* stannite copper cadmium tin selenide (I-42m, tetragonal), [110] axis strained uniaxially by +1%: HSE06 calculated band gap E<sub>g</sub> 0.60 eV; vs experiment: unstrained Cu2CdSnSe4 (stannite, I-42m): band gap 0.94 eV (direct)
* Ba<sub>3</sub>HfF<sub>10</sub> (Pmmm, orthorhombic): BLYP (remark: doubtful) electron effective mass 8.24 m₀
* ordered In<sub>0.5</sub>Ga<sub>0.25</sub>Al<sub>0.25</sub>P (P3m1, trigonal), P3m1-type order, 30% pairs of dissimilar atoms: PBE V/N 23.6 Å³/atom
* PbCdTe2 (R-3m), +0.75% biaxial strain in the (0001) plane: PBE (remark: doubtful) density of states N(E) averaged over approximately E<sub>F</sub> ± 0.2 eV 0.105 states/eV per atom
* trigonal tellurium, +0.75% (11-20) biaxial strain: LDA strain-induced change in total energy 0.969 meV atom⁻¹, mean in-plane stress (negative in compression) 0.634 GPa
* Cu<sub>2</sub>ZnSiO<sub>4</sub> (P-3m1, trigonal): LDA+U max. atomic spin moment m<sub>s</sub> 0.001 μB
* Sr<sub>3</sub>Ti<sub>2</sub>SnO<sub>9</sub> (P4/mmm, tetragonal), +4.5% (001) biaxial strain: PBE (remark: doubtful) reciprocal of the direction-averaged inverse hole effective mass 1.311 m₀, strain-induced change in total energy 45.72 meV atom⁻¹
* In<sub>4</sub>As<sub>3</sub>N (P-43m, cubic), in the unit cell of In<sub>4</sub>P<sub>3</sub>N: rVV10 (remark: doubtful) density of states N(E) averaged over approximately E<sub>F</sub> ± 0.2 eV 0.096 states/eV per atom
* NaLiNb2O6 (R32): PBE (remark: doubtful: it includes the strain energy of another functional's geometry) enthalpy of formation -2.47 eV/atom
* 8H-zinc monosulfide (P6<sub>3</sub>mc, hexagonal): HSE06@PBE calculated band gap E<sub>g</sub> 3.42 eV; vs experiment: band gap 3.83 eV (8H)
* Cd3MgS2Se2 (Cmm2): PBEsol enthalpy of formation -0.78 eV/atom
* 21R-carborundum, +1.6% (0001) biaxial strain: PBE reciprocal of the direction-averaged inverse hole effective mass 0.501 m₀, strain-induced change in total energy 9.261 meV atom⁻¹, mean in-plane stress (negative in compression) 8.639 GPa; vs experiment: unstrained SiC (α, hexagonal, P63mc): hole mass 1 m_e
* FePd3Cu3Al (P-4m2), +0.8% biaxial strain in the (001) plane: EAM (force field) V/N 13.7 Å³/atom
* Nb<sub>5</sub>Ti<sub>3</sub>N<sub>8</sub> (P2/m, monoclinic), [010] axis strained uniaxially by -1%: PBEsol strain-induced change in total energy 1.137 meV atom⁻¹, tension-positive uniaxial stress -3.510 GPa
* LuBa<sub>2</sub>Cu<sub>3</sub>O<sub>6</sub> (P4/mmm, tetragonal), [001] axis strained uniaxially by +1.6%: PBE strain-induced change in total energy 0.928 meV atom⁻¹, tension-positive uniaxial stress 1.455 GPa
* HfV<sub>6</sub>In<sub>6</sub> (Cmmm, orthorhombic): PBE net magnetization 0.00 μB per atom
* ordered Mg<sub>0.75</sub>Zn<sub>0.25</sub>O (P4/mmm, tetragonal): PET-OMat-S (machine-learned potential) V/N 9.8 Å³/atom
* LaIn<sub>2</sub>Sn (P4/mmm, tetragonal): r2SCAN B<sub>0</sub> 56 GPa
* ordered CdSnS<sub>1.5</sub>Te<sub>0.5</sub> (Pmmm, orthorhombic): PBE density 5.777 g/cc, mean nearest-neighbour (NN) spacing 2.845 angstrom, cell parameter a 4.072 angstrom, b-axis lattice constant 5.938 angstrom, length of lattice vector c 8.155 angstrom, Cd-site bond length averaged over the 6 nearest neighbours 2.914 angstrom
* Fe<sub>2</sub>Co<sub>3</sub>Pt<sub>3</sub> (P-4m2, tetragonal), in the unit cell of Fe<sub>2</sub>Co<sub>3</sub>Ni<sub>3</sub>: PBE density of states N(E) averaged over approximately E<sub>F</sub> ± 0.2 eV 1.068 states/eV per atom, spin polarization ratio near the Fermi energy 4.37 %, max. atomic spin moment m<sub>s</sub> 2.618 μB
* CoIr2NiSi4 (Pm): PBE density of states N(E) averaged over approximately E<sub>F</sub> ± 0.2 eV 0.305 states/eV per atom
* δ-AuSn: revPBE density of states N(E) averaged over approximately E<sub>F</sub> ± 0.2 eV 0.342 states/eV per atom, mean Fermi velocity ⟨v<sub>F</sub>⟩ 11.23 10⁵ m/s
* ordered Hf<sub>0.8</sub>Ti<sub>0.2</sub>Se<sub>2</sub>, sheet, isotropic in-plane strain of +2%: PBEsol EA 5.32 eV
* In (Pm-3m): LDA density of states N(E) averaged over approximately E<sub>F</sub> ± 0.2 eV 0.513 states/eV per atom